Simulation summary

Formula, Symmetry, Case, Theory, Remark, Result
ordered Hf0.4Zr0.6S2, -, "P substituting for S (PS) (site 2 of 5) in a sheet, 1 out of 20", PET-OMat-S (machine-learned potential), -, substitution energy 2.51 eV
Ga5AlAs4Sb2, P1, "neutral As vacancy (VAs) (site 2 of 4), supercell of 24 atoms", DFT-PBEsol, -, calculated occupied-unoccupied gap 0.000 eV
Ga6AsN5, P31m, "Pb substituting for Ga (PbGa) (site 2 of 3), 1 out of 18", DFT-PBEsol, doubtful: it includes the strain energy of another functional's geometry, substitution energy 3.16 eV
Sn3GeO8, Cmmm, "Sb substituting for Sn (site 1 of 2), 1 in 6", PET-OMat-S (machine-learned potential), -, substitution energy 1.22 eV